First-principles data

formula & space group & functional & atomic volume [A^3/atom] \\
\hline
Mn2TiS4 & #74 & r²SCAN & 19.4 \\